With PBE, we obtain for Y2MgTe4 in #187 a calculated direct gap Eg,dir of 1.117 eV. Calculations on Cs2RbF3 in I4/mmm (+2.4% biaxial strain in the (110) plane) with PBE0@PBE yield a calculated direct gap Eg,dir of 7.929 eV.